{"formula": "monoclinic CaO4PbRb2", "sg": "P2/m", "xc": "PBEsol", "remark": "doubtful", "mean clamped-ion dielectric constant": 4.375, "direction-averaged n(0)": 2.092}
{"formula": "rhombohedral Nb5V2", "sg": "R-3m", "xc": "PBEsol", "ρph(300 K) in the ab plane [μΩ-cm]": 35.26, "c-axis resistivity due to electron-phonon scattering at room temperature [μΩ-cm]": 33.59, "dimensionless electron–phonon coupling λel-ph": 1.270, "average distance an electron travels between collisions at room temperature [nm]": 1.911}
{"formula": "W2MoNi", "sg": "P4/mmm", "xc": "HSE06", "compression modulus [GPa]": 287}
{"formula": "W2SSe3", "sg": "P-1", "xc": "rVV10", "remark": "without LO-TO splitting", "highest Γ-point phonon frequency [cm^-1]": 394}
{"formula": "tetragonal AlIr2Zn", "sg": "I4/mmm", "xc": "r2SCAN", "mean density of states in a window of roughly ±0.4 eV centred on EF [states/eV per atom]": 0.273, "maximum zone-centre phonon frequency ω_max of the modelled cell [cm^-1]": 332.3}
{"formula": "monoclinic HgLi2SeSnTe3", "sg": "Cm", "case": "+0.8% uniaxial strain along [010]", "xc": "evGW@r2SCAN", "calculated bandgap energy [eV]": 1.6}
{"formula": "BeZn2Te3", "sg": "P3m1", "case": "at 2 GPa", "xc": "LDA+U", "remark": "without LO-TO splitting", "highest Γ-point phonon frequency [cm^-1]": 493}
{"formula": "V2CSi", "sg": "Pmn21", "case": "on the lattice of Mo2CSi", "xc": "BLYP", "calculated bandgap energy [eV]": 0.0}